First-principles data

r2SCAN ΔSCF on r2SCAN+rVV10 geometries run on α-cristobalite SiO₂ (101) with silanol number αOH = 4.9 nm⁻² (single silanols), N atom (in C6H19AlN3; bonded to H, 2 C and Al; donating an H bond to O) of reacted Al(NMe2)3 (turned into C6H19AlN3 (with H from the slab, on O)), adsorption density 0.61 nm⁻² (remark: not checked against measurements; other products may be lower) finished: N 1s binding energy shift relative to N bonded to 2 C and Al in gas-phase Al(NMe2)3 = 2.94 eV, initial-state part of the N 1s shift (relative to N bonded to 2 C and Al in gaseous Al(NMe2)3) = 3.09 eV, final-state (screening) part of the N 1s shift (relative to N bonded to 2 C and Al in gaseous Al(NMe2)3) = -0.15 eV